Calculated properties

Crystal; Space group; Case; Method; Vibrational energy ħω of He in the fixed host (lowest of three modes) [meV]; Vibrational energy ħω of He in the fixed host (middle of three modes) [meV]; Vibrational energy ħω of He in the fixed host (highest of three modes) [meV]
cubic ruthenium monosilicide; Pm-3m, cubic; interstitial He atom (He(i)), ground-state configuration, He adjacent to 1 Si and 1 Ru; r²SCAN; 65; 65; 129